DFT results

Calculations on gaseous NBr3⁻ (doublet, anion of: nitrogen tribromide) with ωB97X-D3(BJ) yield a shortest center-to-ligand N-Br distance of 1.885 angstrom, a maximum N–Br distance (central atom to ligand) of 2.612 angstrom, a min ∠Br-N-Br of 104 degrees and a θ_max(Br–N–Br) of 108 degrees.